Computed values

Formula, Symmetry, Method, ΔE_mix vs. P63/mmc NbIrCo and P63/mmc TiIrCo [meV per atom]
Co2Ir2NbTi, "Amm2, #38", RPA@r2SCAN, -11.00